## TaHfTh2ON5 (space group Pc)
TASK results
calculated difference between the minimum direct gap and the fundamental gap with the TASK functional: 0.07 eV

## Be2GeSiN4 (space group Pc)
TASK results
calculated difference between the minimum direct gap and the fundamental gap with the TASK functional: 0.00 eV

## magnesium aluminum oxide (MgAl2O4) (space group P2/c)
TASK results
calculated difference between the minimum direct gap and the fundamental gap with the TASK functional: 0.00 eV

## WMgN2 (space group R3m)
TASK results
calculated difference between the minimum direct gap and the fundamental gap with the TASK functional: 0.77 eV

## DyOF (space group R-3m)
TASK results
remark: 4f levels left out
calculated difference between the minimum direct gap and the fundamental gap with the TASK functional: 0.00 eV

## Al2Ga2MgO7 (space group P21/m)
TASK results
calculated difference between the minimum direct gap and the fundamental gap with the TASK functional: 0.00 eV

## CoAlO3 (space group R3c)
TASK results
calculated difference between the minimum direct gap and the fundamental gap with the TASK functional: 0.01 eV

## TmAlO3 (space group Pnma)
TASK results
remark: 4f levels left out
calculated difference between the minimum direct gap and the fundamental gap with the TASK functional: 0.10 eV

## Nb3AlO6 (space group P6322)
TASK results
calculated difference between the minimum direct gap and the fundamental gap with the TASK functional: 0.11 eV

## AlCoAcLaO6 (space group P4/nmm)
TASK results
calculated difference between the minimum direct gap and the fundamental gap with the TASK functional: 0.00 eV

## Be2BPN4 (space group P21/c)
TASK results
calculated difference between the minimum direct gap and the fundamental gap with the TASK functional: 0.19 eV

## WScBaKO6 (space group F-43m)
TASK results
calculated difference between the minimum direct gap and the fundamental gap with the TASK functional: 0.03 eV

## Al4GaN5 (space group R3m)
TASK results
calculated difference between the minimum direct gap and the fundamental gap with the TASK functional: 0.00 eV

## SiN2 (space group Pa-3)
TASK results
calculated difference between the minimum direct gap and the fundamental gap with the TASK functional: 0.57 eV

## Ga2La2SrO7 (space group I4/mmm)
TASK results
calculated difference between the minimum direct gap and the fundamental gap with the TASK functional: 0.27 eV

## Al3Ir3Os3ZrHf2 (space group P3m1)
TASK results
calculated difference between the minimum direct gap and the fundamental gap with the TASK functional: 0.05 eV

## MgBa3O4 (space group R-3c)
TASK results
calculated difference between the minimum direct gap and the fundamental gap with the TASK functional: 0.00 eV

## AlGa2BaLiN4 (space group P42/m)
TASK results
calculated difference between the minimum direct gap and the fundamental gap with the TASK functional: 0.00 eV

## rosiaite-type calcium metaantimonate
TASK results
calculated difference between the minimum direct gap and the fundamental gap with the TASK functional: 0.36 eV